Calculated properties

According to r2SCAN shifted to the HSE06 gap, KNO3-IV has an onset of direct absorption at 1 per μm of 5.61 eV, a calculated onset above band gap of 0.14 eV, an onset of direct absorption at 10 per μm of 6.79 eV, a direct absorption at 589 nm of 0.00 per μm and an efficiency of an ideal solar cell 0.5 μm thick by direct absorption of 0.0 %. At the r2SCAN level, SrCu4As2 (space group #166) shows a nearest neighbours (Cu–As) of 2.43 Å and a nearest neighbours (Sr–As) of 3.14 Å. At the r2SCAN level, CaAmO(BO3) (space group Pnma) shows a sizes of spin moments (with spin-orbit coupling, Am) of 5.17 μB and a net spin moment (with spin-orbit coupling) of 5.84 μB per formula unit. According to r2SCAN, La3Fe2Cu2Si4 (space group #71) has an electrons per atom (filled shells, La 5d) of 2.3, a band centre from the Fermi level (filled shells, La 5d) of -2.44 eV, an electrons per atom (filled shells, La 4f) of 0.2, a band centre from the Fermi level (filled shells, La 4f) of -1.85 eV, an electrons per atom (filled shells, Fe 3d) of 6.7 and a band centre from the Fermi level (filled shells, Fe 3d) of -2.53 eV. At the r2SCAN level, Ti4GeC2 (space group #63) shows an elastic constant (C44) of 115 GPa, an elastic constant (C55) of 148 GPa and an elastic constant (C66) of 166 GPa. At the r2SCAN level, La3B4 (space group Immm) shows a states at the Fermi level of 0.53 per eV per atom. According to r2SCAN, Remeika phase Gd3Co4Sn13 has a formation energy of -0.25 eV/atom. At the HSE06 level, Y4Te3 (space group #220) shows a calculated band gap of 0.00 eV. At the r2SCAN+U level, PrCrTeO6 (space group #163) shows a Curie Weiss temperature without 4f moments of -27 K. According to r2SCAN, CaYRh2 (space group #225) has a permittivity at 633 nm (ε1) of -5.7 and a permittivity at 633 nm (ε2) of 9.2. According to r2SCAN, Ti4Co5Ni (space group P4/mmm) has a colour CIELAB (L*) of 77, a colour CIELAB (a*) of 0.00, a colour CIELAB (b*) of -3 and a colour CIELAB (C*) of 3. At the r2SCAN level, NpAgSb2 (space group #129) shows a mean Bader basin volume (Np) of 22.9 Å³, a mean Bader basin volume (Ag) of 20.0 Å³ and a mean Bader basin volume (Sb) of 29.2 Å³. At the r2SCAN level, NbGaGe (space group #63) shows a field gradient Vzz (Nb) of -2.63 ×10²¹ V/m², a field gradient's asymmetry (Nb) of 0.05, a quadrupole coupling size (Nb) of 20.3 MHz, a highest NQR line (Nb) of 3.39 MHz, a field gradient Vzz (Ga) of -2.95 ×10²¹ V/m² and a field gradient's asymmetry (Ga) of 0.57. At the r2SCAN level, NiPd2Sb2 (space group #72) shows a volume of 17.8 Å³/atom. According to r2SCAN+SOC, CaZrO3 (space group #161) has a r2SCAN gap with the coupling of 4.94 eV. At the r2SCAN level, MgNiP (space group #62) shows a permittivity at 633 nm (ε1) of 6.8 and a permittivity at 633 nm (ε2) of 6.1.